3C-germanium carbide by DFT-LDA => G_Hill 157.0 GPa, E_VRH 373.9 GPa, c11 346.7 GPa, c12 128.8 GPa, c44 200.6 GPa, Poisson's ratio from the Hill-averaged bulk and shear moduli 0.191
Al6As5P [P31m] by PET-OMat-S (machine-learned potential) => G_Hill 41.25 GPa, E_VRH 102.8 GPa, highest zone-center phonon frequency of the computed cell 400.1 1/cm, AlP–AlAs mixing energy (P63mc endmembers as reference) 1.609 meV per atom